Calculated properties

According to PBEsol, a sheet of HfSnPtSe6 [Cm] (2 layers) has an ionisation energy of 5.57 eV. At the HISS+SOC level, the point defect S(Te) in a sheet of tungsten ditelluride (1-in-24 replacement) (remark: doubtful) shows an ionisation energy of 4.83 eV. At the PBEsol level, the (100) surface of Cs2PdHgCl6 [I4/mmm] (14.8 Å film) shows an ionisation energy of 6.01 eV. According to HSE06, the (001) surface of NaFeGe2O6 [C2/c] (10.5 Å film) (remark: not the ground state) has an ionisation energy of 7.35 eV. According to vdW-DF-cx, a sheet of SnPt3S8 has an ionisation energy of 6.23 eV. According to PBEsol, a (101) slab of scheelite-type lithium lutetium fluoride (9.2-Å-thick slab) has an ionisation energy of 8.02 eV. According to revTPSS, the (010) surface of CaWO4 [P2/c] (11.5 Å film) has an ionisation energy of 7.10 eV. According to HSE06, a (100) slab of RbCa2Cl5 [Immm, no. 71] (6.3-Å-thick slab) has an ionisation energy of 7.15 eV. At the r2SCAN level, a (100) slab of CaPtH4 [Immm, no. 71] (3.9-Å-thick slab) shows an ionisation energy of 6.26 eV. At the PBEsol level, the (100) surface of SrGeOSe2 [P212121] (9.3 Å film) shows an ionisation energy of 5.41 eV. At the PBEsol level, a (100) slab of Ag2ZnSiO4 [I-4, no. 82] (7.4-Å-thick slab) shows an ionisation energy of 6.39 eV. At the SCAN+rVV10 level, a (010) slab of CsAgS3 [C2/c, no. 15] (12.9-Å-thick slab) shows an ionisation energy of 5.06 eV. At the HSE06 level, the (100) surface of Si3Ge2Sn [I-4m2] (4.0 Å film, hydrogen-capped) shows an ionisation energy of 4.96 eV. According to vdW-DF3-opt2, a (10-10) slab of MgZn2F6 [P-31m, no. 162] (13.3-Å-thick slab) has an ionisation energy of 8.11 eV. At the HSE06 level, a sheet of Pb5SnSe6 [Amm2] (1 layer) (remark: doubtful) shows an ionisation energy of 4.57 eV. At the r2SCAN+D4 level, a (100) slab of In2AlPSb2 [I-4m2, no. 119] (4.4-Å-thick slab) shows an ionisation energy of 5.02 eV. At the HSE06 level, a (100) slab of Ba2CaB2S6 [C2/m, no. 12] (9.9-Å-thick slab) shows an ionisation energy of 4.89 eV. At the r2SCAN+D3(BJ) level, the (110) surface of MgBeSe2 [I-42d] (10.0 Å film) shows an ionisation energy of 6.32 eV. According to LDA, a (100) slab of Cs2GeF2Cl4 [I4/mmm, no. 139] (3.5-Å-thick slab) has an ionisation energy of 6.51 eV. According to HSE06, a (010) film of LiFePb2O6 (about 8 Å thick (on the ordered crystal's own axes), with Sn for the outermost Pb) has an ionisation energy of 5.83 eV. At the HSE06 level, a nanosheet of CoAlCl6 [C2, no. 5] (1 layer thick) shows an ionisation energy of 8.57 eV. According to HSE06, the (100) surface of Al6AsSb5 [C2] (12.9 Å film) has an ionisation energy of 5.33 eV. At the v2-sregTM level, a (110) slab of K2RuBr6 [C2/m, no. 12] (11.7-Å-thick slab) shows an ionisation energy of 5.86 eV. According to PBEsol, a (001) slab of silica [P21/c, no. 14] (4.1-Å-thick slab) has an ionisation energy of 8.29 eV. In experiments on SiO2 (amorphous), the ionisation energy is 9.4 eV. According to HSE12, a (110) slab of germanium ditelluride [I-42d, no. 122] (12.4-Å-thick slab) has an ionisation energy of 5.47 eV. At the TASK level, a nanosheet of HfPt4S2Se8 (remark: doubtful) shows an ionisation energy of 5.63 eV. According to r2SCAN+rVV10, a sheet of HfZrPtSe6 [Cm] (1 layer) has an ionisation energy of 5.67 eV. According to HSE06, a (001) slab of LaBiO4 [C2/c, no. 15] (10.3-Å-thick slab) has an ionisation energy of 6.68 eV. At the PBEsol level, the (010) surface of BaHOBr [Pnma] (4.3 Å film) shows an ionisation energy of 6.45 eV. According to vdW-DF-cx, the (11-20) surface of RbK5P2 [P3m1] (14.1 Å film) has an ionisation energy of 1.21 eV. According to HLE16, a (11-20) slab of Mg2CdZn2Se5 [R3m, no. 160] (4.1-Å-thick slab) has an ionisation energy of 7.23 eV. According to EV93, a (100) slab of ZrTaN3 [Pnma, no. 62] (5.7-Å-thick slab) has an ionisation energy of 4.97 eV.